First-principles data

Within DFT-PBEsol, FeNbO3 [R-3] is found to have a volume of 10.8 Å³ per atom.